Mn₄Ca₃Si₄ (space group I4/mmm, No. 139), double counting: fixed, kelvin: 600 by PBEsol+DMFT at 600 K with a fixed double counting, paramagnetic => energy gap from paramagnetic DMFT 0.0 eV, maximum persistent local moment μ_loc (one Cartesian component, paramagnetic DMFT) 3.1 μ_B, maximum DMFT instantaneous local moment √⟨m_z²⟩ 3.35 μ_B